First-principles data

[r2SCAN+rVV10] otherwise H-covered Si(001)-2×1, reaction GeH3* → GeH* + H2(g) (elimination from an adsorbed fragment; the group's H leaves with one of its own H atoms) at the two atoms of one dimer (Si-GeH3 and Si-H), 2.36 nm² cell (remark: the surface rearranged as it relaxed): H-H distance at the transition state (a bond that the reaction forms) = 1.16 Å, Ge-H distance at the transition state (a bond that the reaction breaks, shorter of two) = 1.66 Å, Ge-H distance at the transition state (a bond that the reaction breaks, longer of two) = 1.75 Å, lower bound on the transition state's imaginary frequency = 995 cm-1
[RPBE//r2SCAN+rVV10] bare Ru(0001) surface, inhibitor layer of methanethiol (bound by MeSH → CH3S* + ½ H2), 1.57 nm² supercell (remark: r2SCAN+rVV10 missed its lab check on layers' densities and losses): reaction energy per added molecule (from 0 to 0.6 per nm²) = -1.64 eV, reaction energy per added molecule (from 0.6 to 1.3 per nm²) = -1.51 eV, reaction energy per added molecule (from 1.3 to 2.5 per nm²) = -1.40 eV, reaction energy per added molecule (from 2.5 to 3.2 per nm²) = -1.22 eV, reaction energy per added molecule (from 3.2 to 4.4 per nm²) = -1.18 eV, reaction energy per added molecule (from 4.4 to 5.1 per nm²) = -0.35 eV
[r2SCAN+rVV10] CF2 on clean α-Al2O3(0001), molecularly adsorbed at 0.73 per nm² (remark: at best metastable, as a reacted form is lower in r2SCAN+rVV10): deformation energy of the surface = 0.31 eV, deformation energy of the adsorbate = 0.02 eV, interaction energy of the deformed adsorbate and surface = -1.73 eV, nonlocal dispersion term of the adsorption energy = -0.17 eV, zero-point energy change on adsorption = 0.09 eV, highest harmonic wavenumber of the adsorbate = 1298 cm-1
[r2SCAN+rVV10] antipolar o-Hf0.5Zr0.5O2 (100) film (Pbca, freestanding, 3 cation layers thick), indexed with a = 10.0 Å, b = 5.2 Å, c = 5.1 Å, alternating Hf/Zr layers, no adsorbates (remark: not checked against measurements; it may have no barrier to the lower form; only metastable): mean bond length in cation layer 1 (counted from the face with the higher vacuum level) = 2.007 Å, mean bond length in cation layer 2 (counted from the face with the higher vacuum level) = 2.133 Å, mean bond length in cation layer 3 (counted from the face with the higher vacuum level) = 2.076 Å
[HSE06 (relaxed in HSE06)] V_O in a-In-Ga-Zn-O (In:Ga:Zn = 10:1:1), structure 1, 177 atoms per cell, E_F = E_C, μ = ½E(O2) (remark: a learned potential made the glass; not checked against measurements): formation energy at the most stable site (charge +2) = 1.54 eV, formation energy at the most stable site (charge 0) = 2.46 eV
[ωB97M-V/SMD//B3LYP-D4] water-induced Si–Si bond scission in the SiF3-Si(SiH3)3 cluster model of silicon in aqueous solution, +3 explicit H2O, pure H2O, associative (remark: this method missed its lab check): Gibbs energy of the reactant complex relative to the separated reactants (25 °C) = 19.9 kJ/mol, Gibbs energy of the first transition state relative to the separated reactants (Si-O forms and H transfer, 25 °C) = 46.8 kJ/mol, Gibbs energy of the first intermediate relative to the separated reactants (adduct, 25 °C) = 8.4 kJ/mol, Gibbs energy of the second transition state relative to the separated reactants (Si-Si breaks, 25 °C) = 69.1 kJ/mol, Gibbs energy of the second intermediate relative to the separated reactants (with the bond broken and a new group on the center, 25 °C) = 52.6 kJ/mol, Gibbs energy of the third transition state relative to the separated reactants (3 H transfers, 25 °C) = 56.9 kJ/mol
[HSE06 ΔSCF on r2SCAN+rVV10 geometries] OH-terminated α-cristobalite SiO2(101) bearing 4.9 single Si–OH groups per square nanometer, surface Si atom (bonded to 3 O, and to O of the adsorbate; 1.8 Å below the adsorbate-free surface's top heavy atom) beside reacted HCHO (turned into CH3O2 (with OH from the slab, on Si)), adsorption density 0.61 nm⁻² (remark: its lab check passed, but had no case like this; other products may be lower): core-level Si 2p3/2 binding energy (from the vacuum level of the adsorbate-free surface, calibrated to one measured line) = 108.60 eV, core-level Si 2p3/2 binding-energy shift (relative to the substrate's own line) = -0.09 eV
[r²SCAN] amorphous In-Ga-Zn-O (In:Ga:Zn = 3:1:1), O atom (bonded to 2 In, 1 Ga and 1 Zn; 2.24 Å from the defect) at an O vacancy (charge +2; the missing O was bonded to 2 In and 2 Zn; nearest metals Zn at 2.2 Å, In at 2.4 Å, In at 2.5 Å, Zn at 2.7 Å and Ga at 3.4 Å) (remark: such values missed their lab check; a learned potential made the glass): quadrupole coupling C_Q of ¹⁷O = -3.33 MHz, field-gradient asymmetry η = 0.88
[r2SCAN+rVV10] one adsorbed C atom on the bare (100) surface of TiN: distance to the nearest N atom (at the easiest hop's saddle) = 1.68 Å, height above the clean surface's outermost atom (at the easiest hop's saddle) = 1.02 Å, Bader charge (at the easiest hop's saddle) = -0.38 e, magnitude of its Hirshfeld spin moment (at the easiest hop's saddle) = 0.00 μB
[r2SCAN+rVV10] SrTiO3 (perovskite, 8 f.u. cell, 4 Ba in place of Sr), one quasi-random cell, stress-free, space group Cc (remark: not checked against measurements): effective coordination number of Ba = 11.9, largest displacement of Ba from its ideal site = 0.07 Å, mean bond length of Ti = 1.955 Å, shortest bond of Ti = 1.882 Å, effective coordination number of Ti = 5.6, largest displacement of Ti from its ideal site = 0.15 Å
[r2SCAN-D4//ωB97X-D3(BJ)] the gas-phase dissociative ionization e⁻ + CHF2CHF → CHF2⁺ + CHF + 2 e⁻, parent molecule: 1,2,2-trifluoroethyl radical (remark: not checked against measurements): thermochemical threshold energy at 0 K = 12.66 eV
[r2SCAN-D4//ωB97X-D3(BJ)] gas-phase dissociative electron attachment e⁻ + InMe2(Me-amd) → InMe2 + Me-amd⁻, Me-amd: N,N'-dimethylacetamidinato (remark: not checked against measurements): thermochemical threshold energy at 0 K = 1.83 eV
[HSE06 (partly with r2SCAN force constants) + T-matrix and Boltzmann transport] m-zirconium dioxide, O vacancy, 4-fold coordinated O site, defect charge +2, 1e20 defects per cm³, at 300 K in the relaxation time approximation, scattering by free carriers not included (remark: the same calculation in r2SCAN missed its lab check on dopants that give free carriers; the defect's scattering is probably a little low; the host's anharmonic force constants fit less well than usual; a lower structure may have been missed; this charge state may not be the stable one): phonon frequency (below which 50% of the heat is carried) = 2.6 THz, phonon mean free path (below which 50% of the heat is carried) = 31 nm
[HSE06] an O vacancy with added 2 F near the interface of amorphous SiO2 on amorphous InGaZnO4, 1.2 Å into the amorphous InGaZnO4 from interface 2 (remark: one site in one model; includes a wider rearrangement of the stack; a lower structure may be missing; not checked against measurements): binding energy (positive if bound) relative to 2 free F atoms (Fermi level at the VBM of amorphous InGaZnO4) = 4.51 eV, binding energy (positive if bound) relative to 2 free F atoms (Fermi level at mid-gap of amorphous InGaZnO4) = 7.13 eV
[HSE06 on r2SCAN geometries] amorphous In-Ga-Zn-O (In:Ga:Zn = 2:3:1), O atom (bonded to 2 In and 1 Ga; 3.14 Å from the defect) at an O vacancy holding two H (charge +2; as one H on metal and a hydroxyl; the missing O was bonded to 2 In, 1 Ga and 1 Zn; nearest metals Ga at 1.8 Å, In at 2.2 Å, Zn at 2.5 Å, In at 2.5 Å and In at 3.6 Å) (remark: such values missed their lab check; a learned potential made the glass): quadrupole coupling C_Q of ¹⁷O = 5.55 MHz
[B3LYP-D4/C-PCM with no outer waters] [Ta(HCO3)(OH)4(H2O)] (solvent: water), distorted octahedral, singlet, ligand bound by 1 O, protonated at O; ligand, in any protonation state: carbonate: highest harmonic wavenumber = 3828 cm-1
[HSE06] zincite (zinc(II) oxide), Si_Zn-V_Zn pair, charge +1, spin 1/2, about C1 symmetry, nucleus: Zn with 4 O at 1.94 to 2.00 Å, 2.0 Å from the atom with the most spin, the higher in isotropic coupling's size of 2 such (remark: the isotropic part lacks core polarization): principal ⁶⁷Zn hyperfine value (smallest in size) = -16.9 MHz, principal ⁶⁷Zn hyperfine value (middle in size) = -17.7 MHz, principal ⁶⁷Zn hyperfine value (largest in size) = -22.8 MHz
[scalar-relativistic r2SCAN] free pair of neutral argon and antimony atoms, lowest-energy spin-unrestricted solution found: net number of unpaired spins (0.6 Å apart) = 3, net number of unpaired spins (0.7 Å apart) = 3, net number of unpaired spins (0.8 Å apart) = 3, net number of unpaired spins (0.9 Å apart) = 1, net number of unpaired spins (1 Å apart) = 1, net number of unpaired spins (1.1 Å apart) = 1
[RPBE on rescaled r2SCAN geometries] titanium trialuminide (I4/mmm), chlorine trapped by the titanium vacancy (remark: not checked against measurements): log10 of the vacancies per host atom needed to trap half of the Cl (100 °C) = -42.6, log10 of the vacancies per host atom needed to trap half of the Cl (400 °C) = -24.1, log10 of the vacancies per host atom needed to trap half of the Cl (800 °C) = -15.5
[r²SCAN] amorphous In-Ga-Zn oxide (In:Ga:Zn = 1:1:4), Zn atom (bonded to 4 O; 3.76 Å from the defect) at an O vacancy holding two H (charge +2; as one H on metal and a hydroxyl; the missing O was bonded to 4 Zn; nearest metals Zn at 2.0 Å, Zn at 2.3 Å, Zn at 2.3 Å, Zn at 2.3 Å and Zn at 3.5 Å) (remark: not checked against measurements; a learned potential made the glass; without the cell's charged background, about 0.2 eV higher per unit of positive charge; with the core hole its sign may differ): initial-state Zn 1s binding-energy shift (relative to its element's mean in the defect-free film) = 0.15 eV, initial-state Zn 1s binding-energy shift (relative to the same atom without the defect) = -0.02 eV
[CCSD(T)//ωB97X-D3(BJ)] gas-phase dissociative electron attachment e⁻ + RuCp → Ru⁻ + Cp (remark: not checked against measurements; some of this molecule's thresholds have a large triples correction; an atom's spin-orbit lowering may be too small): thermochemical threshold energy at 0 K = 2.38 eV
[harmonic transition-state theory on r2SCAN+rVV10//rev-vdW-DF2] reaction acac* → CH3C(O)CC(CH3)O* + H* on Ru/Si-terminated CsCl-type RuSi(110), acac: acetylacetonate (remark: the same calculation in rev-vdW-DF2 missed its lab check on barriers): log10 of the forward rate constant in s⁻¹ (200 °C) = 8.0, log10 of the forward rate constant in s⁻¹ (300 °C) = 9.0, log10 of the forward rate constant in s⁻¹ (400 °C) = 9.7, log10 of the backward rate constant in s⁻¹ (300 °C, per site at unit coverages) = 7.6
[scalar-relativistic Hartree-Fock] an isolated pair of neutral N and Pt atoms, lowest electronic state found, relative to the separate atoms (remark: not checked against measurements; lacks spin-orbit coupling, which matters here): interaction energy (1.4 Å apart) = 4.349 eV, interaction energy (1.5 Å apart) = 2.226 eV
[HSE06] P_Se in free-standing monolayer 2H-WSe2: most stable charge with Fermi level in mid gap = -1 e, highest stable charge = 0.00 e, lowest stable charge = -1 e